Computed values

Compound  Symmetry  Case  Theory  Result
manganese iron oxide MnFeO3  Cc  transition: Néel  r2SCAN linear response, mean field  mean-field Néel temperature T_N from linear-response theory 871 K
neodymium iron nitride NdFeN2  P3_121  -  r2SCAN linear response, mean field  mean-field Néel temperature T_N from linear-response theory 2445 K
CuFeO3H2F  Cc  transition: Néel  r2SCAN linear response  mean-field Néel temperature T_N from linear-response theory 664 K; Weiss constant θ from linear-response Jij -669 K; magnon bandwidth from linear-response theory 127 meV; spin-wave speed c from linear-response exchange parameters 36.2 km s⁻¹
K2RuNbO6  P4/mmm  transition: Néel  r2SCAN linear response, mean field  mean-field Néel temperature T_N from linear-response theory 761 K
KNaCoO3  P21  transition: Néel  r2SCAN linear response, mean field  mean-field Néel temperature T_N from linear-response theory 1087 K
rubidium silver palladium fluoride RbAgPd2F6  R32  transition: Néel  r2SCAN linear response, mean field  mean-field Néel temperature T_N from linear-response theory 883 K
lithium copper oxide LiCu3O4  Cmmm  -  r2SCAN linear response, mean field  mean-field Néel temperature T_N from linear-response theory 414 K
calcium chromium phosphide CaCrP  P4/nmm  -  r2SCAN linear response, mean field  mean-field Néel temperature T_N from linear-response theory 1694 K